When the reaction SiH3N(CH3)2* → SiH2N(CH3)2* + H* on Co/Si-terminated CoSi(100) precovered with 1.9 (Cp) per nm² (1.56 nm² cell) is calculated with optB88-vdW//rev-vdW-DF2 (remark: the same calculation in rev-vdW-DF2 missed its lab check on clean surfaces' barriers; the clean surface's cell may differ in width), the change in apparent activation energy relative to the clean surface, both measured from the gas phase is 0.10 eV.
When the reaction RhCp(CO)2* → Rh(CO)2* + (Cp)* on Rh(111) precovered with 7.6 CO per nm² (1.57 nm² cell) is calculated with RPBE//rev-vdW-DF2 (remark: DFT didn't follow the whole path; the clean surface's value is doubtful; it binds differently on the clean surface), the change in apparent activation energy relative to the clean surface, both measured from the gas phase is 3.16 eV.
We ran r2SCAN+rVV10//rev-vdW-DF2 on the reaction C2H5* → C2H4* + H* on Al-terminated Al3Ta(110) precovered with 4.3 C2H5 per nm² (1.4 nm² cell) (remark: the same calculation in rev-vdW-DF2 missed its lab check on clean surfaces' barriers; it binds differently on the clean surface) and found that its change in apparent activation energy relative to the clean surface, both measured from the gas phase is 0.12 eV.
When the reaction MoH2Cp2* + H* → MoHCp2* + H2* on Mo(110) precovered with 11.4 H per nm² (1.75 nm² cell) is calculated with r2SCAN+rVV10//rev-vdW-DF2 (remark: the same calculation in rev-vdW-DF2 missed its lab check on clean surfaces' barriers; the barrier may be far too high, as the path may not begin at the reactant's lowest pose; the clean surface was searched harder than the layer; the clean surface's cell may differ in width; the clean surface's value is doubtful), the change in apparent activation energy relative to the clean surface, both measured from the gas phase is 1.47 eV.
We ran optB88-vdW//rev-vdW-DF2 on the CH3CH(CH3)OH* → CH3CH(CH2)OH* + H* step on the (0001) facet of Ru precovered with 1.3 COD per nm² (1.59 nm² cell, cod: 1,5-cyclooctadiene) (remark: the same calculation in rev-vdW-DF2 missed its lab check on clean surfaces' barriers; the clean surface's cell may differ in width) and found that its change in apparent activation energy relative to the clean surface, both measured from the gas phase is 0.30 eV.
We ran optB88-vdW//rev-vdW-DF2 on AlCl2F(ads) → AlCl2(ads) + F(ads) over F-precovered (11.7 per nm²) Al/Ir-terminated IrAl(110) (1.02 nm² cell) (remark: the same calculation in rev-vdW-DF2 missed its lab check on clean surfaces' barriers; the layer has a lower arrangement that the search missed; the surface itself rearranges; the layer rearranges into a higher form than its reference, and a lower one may exist; may include a further rebuilding of the surface; only an estimate, as no saddle converged; the clean surface's value is doubtful) and found that its change in apparent activation energy relative to the clean surface, both measured from the gas phase is 0.95 eV.
When HCOOH(ads) → HCO(ads) + OH(ads) on EtCp-precovered Ir(211) (1.6 (EtCp) per nm²) (1.82 nm² cell) is calculated with RPBE//rev-vdW-DF2 (remark: the clean surface's cell may differ in width), the change in apparent activation energy relative to the clean surface, both measured from the gas phase is 0.33 eV.
We ran RPBE//rev-vdW-DF2 on TiI4* → TiI3* + I* on Si-terminated C54-TiSi2(111) with 17.6 H/nm² preadsorbed (1.36 nm² cell) (remark: the layer has a lower arrangement that the search missed; the saddle has no imaginary mode on a rigid slab; the surface itself rearranges; the layer rearranges into a lower form than its reference; the search may have missed a lower arrangement of the layer; may include a further rebuilding of the surface; it binds differently on the clean surface; the clean surface's value is doubtful) and found that its change in apparent activation energy relative to the clean surface, both measured from the gas phase is 1.54 eV.